Computed values

Q: What does r²SCAN give for the (111) surface of IrPd12Pt12Cu7 (space group P4/mmm)?
A: The adsorption energy of whole H2O in r2SCAN is -0.76 eV.

Task: estimate the r²SCAN result for the (0001) surface of Zr2CSb2 (space group P-3m1).
Answer: adsorption energy of whole H2O in r2SCAN -0.12 eV

Task: estimate the r²SCAN result for the (20-21) surface of LaNi6Ge4 (space group P-6m2).
Answer: adsorption energy of whole H2O in r2SCAN -0.87 eV

Q: What does r²SCAN give for the (031) surface of Co2VN3 (space group Imm2)?
A: The adsorption energy of whole H2O in r2SCAN is -0.75 eV.

Q: What does r²SCAN give for the (111) surface of A15 Nb3Au?
A: The adsorption energy of whole H2O in r2SCAN is -1.08 eV.